First-principles data

MgCdO2 (space group R3m) was studied in DFT (r2SCAN), where its largest linear electro-optic coefficient equals 6.31 pm/V, its maximum electro-optic figure of merit n³r equals 50.3 pm/V and its maximum electro-optic figure of merit n³r/ε (ε along the field) equals 6.42 pm/V.
Within r2SCAN and r2SCAN+rVV10, C2H9Ag2N2S3Sb (space group Pc) is found to have a largest linear electro-optic coefficient of 3.56 pm/V, a maximum electro-optic figure of merit n³r of 40.5 pm/V and a maximum electro-optic figure of merit n³r/ε (ε along the field) of 4.42 pm/V.
AgBi2SbS6 (space group R3) was studied in r2SCAN and r2SCAN+rVV10, where its largest linear electro-optic coefficient equals 9.21 pm/V, its maximum electro-optic figure of merit n³r equals 342 pm/V and its maximum electro-optic figure of merit n³r/ε (ε along the field) equals 11.6 pm/V.
KBi2CuS4 (space group Cmc21) was studied in DFT (r2SCAN), where its largest linear electro-optic coefficient equals 38.3 pm/V, its maximum electro-optic figure of merit n³r equals 1209 pm/V and its maximum electro-optic figure of merit n³r/ε (ε along the field) equals 35.7 pm/V.
Rb2HgSnTe4 (space group I-42m) was studied in r2SCAN and r2SCAN+rVV10, where its largest linear electro-optic coefficient equals 9.54 pm/V, its maximum electro-optic figure of merit n³r equals 201 pm/V and its maximum electro-optic figure of merit n³r/ε (ε along the field) equals 20.2 pm/V.
Within DFT (r2SCAN), Ag2Al2SeS3 (space group C2) is found to have a largest linear electro-optic coefficient of 2.30 pm/V, a maximum electro-optic figure of merit n³r of 29.7 pm/V and a maximum electro-optic figure of merit n³r/ε (ε along the field) of 3.75 pm/V.
AsOF (space group P21) was studied in r2SCAN and r2SCAN+rVV10, where its largest linear electro-optic coefficient equals 1.53 pm/V, its maximum electro-optic figure of merit n³r equals 7.52 pm/V and its maximum electro-optic figure of merit n³r/ε (ε along the field) equals 1.52 pm/V.
BaAu2GeSe2S2 (space group C2) was studied in r2SCAN and r2SCAN+rVV10, where its largest linear electro-optic coefficient equals 6.45 pm/V, its maximum electro-optic figure of merit n³r equals 104 pm/V and its maximum electro-optic figure of merit n³r/ε (ε along the field) equals 7.70 pm/V.
Ba2ScO3F (space group I4mm) was studied in DFT (r2SCAN), where its largest linear electro-optic coefficient equals 3.48 pm/V, its maximum electro-optic figure of merit n³r equals 23.5 pm/V and its maximum electro-optic figure of merit n³r/ε (ε along the field) equals 1.90 pm/V.
hexagonal mercuric oxide was studied in r2SCAN and r2SCAN+rVV10, where its largest linear electro-optic coefficient equals 3.46 pm/V, its maximum electro-optic figure of merit n³r equals 43.3 pm/V and its maximum electro-optic figure of merit n³r/ε (ε along the field) equals 4.23 pm/V.
KSb4F13 (space group I-4) was studied in DFT (r2SCAN), where its largest linear electro-optic coefficient equals 11.4 pm/V, its maximum electro-optic figure of merit n³r equals 47.2 pm/V and its maximum electro-optic figure of merit n³r/ε (ε along the field) equals 2.58 pm/V.
triclinic hilgardite (Ca2B5O9Cl·H2O) (space group P1) was studied in DFT (r2SCAN), where its largest linear electro-optic coefficient equals 3.58 pm/V, its maximum electro-optic figure of merit n³r equals 16.4 pm/V and its maximum electro-optic figure of merit n³r/ε (ε along the field) equals 1.97 pm/V.
Within r2SCAN and r2SCAN+rVV10, CdZnTeSe (space group Cc) is found to have a largest linear electro-optic coefficient of 4.67 pm/V, a maximum electro-optic figure of merit n³r of 91.1 pm/V and a maximum electro-optic figure of merit n³r/ε (ε along the field) of 8.81 pm/V.
Cu3NbSe3S (space group R3m) was studied in DFT (r2SCAN), where its largest linear electro-optic coefficient equals 0.96 pm/V, its maximum electro-optic figure of merit n³r equals 17.0 pm/V and its maximum electro-optic figure of merit n³r/ε (ε along the field) equals 2.41 pm/V.
Within DFT (r2SCAN), ZnAl2Se3S (space group P1) is found to have a largest linear electro-optic coefficient of 2.36 pm/V, a maximum electro-optic figure of merit n³r of 29.8 pm/V and a maximum electro-optic figure of merit n³r/ε (ε along the field) of 3.61 pm/V.
Y2Cu2O2TeSe (space group P4mm) was studied in DFT (r2SCAN), where its largest linear electro-optic coefficient equals 1.42 pm/V, its maximum electro-optic figure of merit n³r equals 24.8 pm/V and its maximum electro-optic figure of merit n³r/ε (ε along the field) equals 1.64 pm/V.
Be4TeO7 (space group F-43m) was studied in DFT (r2SCAN), where its largest linear electro-optic coefficient equals 0.69 pm/V, its maximum electro-optic figure of merit n³r equals 3.85 pm/V, its maximum electro-optic figure of merit n³r/ε (ε along the field) equals 0.54 pm/V and its optical index n equals 1.77.
Sc3AsO7 (space group C2221) was studied in DFT (r2SCAN), where its largest linear electro-optic coefficient equals 1.47 pm/V, its maximum electro-optic figure of merit n³r equals 13.9 pm/V and its maximum electro-optic figure of merit n³r/ε (ε along the field) equals 0.61 pm/V.
SrGe4O9 (space group P321) was studied in DFT (r2SCAN), where its largest linear electro-optic coefficient equals 0.67 pm/V, its maximum electro-optic figure of merit n³r equals 3.83 pm/V and its maximum electro-optic figure of merit n³r/ε (ε along the field) equals 0.35 pm/V.
lithium orthotantalate (space group Pmn21) was studied in DFT (r2SCAN), where its largest linear electro-optic coefficient equals 1.26 pm/V, its maximum electro-optic figure of merit n³r equals 6.84 pm/V and its maximum electro-optic figure of merit n³r/ε (ε along the field) equals 0.99 pm/V.
Ga4SnS7 (space group Pc) was studied in DFT (r2SCAN), where its largest linear electro-optic coefficient equals 11.8 pm/V, its maximum electro-optic figure of merit n³r equals 163 pm/V and its maximum electro-optic figure of merit n³r/ε (ε along the field) equals 7.98 pm/V.
Ba4Ti11O26 (space group P1) was studied in DFT (r2SCAN), where its largest linear electro-optic coefficient equals 11.3 pm/V, its maximum electro-optic figure of merit n³r equals 117 pm/V and its maximum electro-optic figure of merit n³r/ε (ε along the field) equals 2.34 pm/V.
Zn4P6N12Te (space group I-43m) was studied in DFT (r2SCAN), where its largest linear electro-optic coefficient equals 0.89 pm/V, its maximum electro-optic figure of merit n³r equals 8.28 pm/V, its maximum electro-optic figure of merit n³r/ε (ε along the field) equals 0.99 pm/V and its optical index n equals 2.106.
Within r2SCAN and r2SCAN+rVV10, Ga3AsSe3 (space group Cm) is found to have a largest linear electro-optic coefficient of 4.26 pm/V, a maximum electro-optic figure of merit n³r of 96.6 pm/V and a maximum electro-optic figure of merit n³r/ε (ε along the field) of 8.43 pm/V.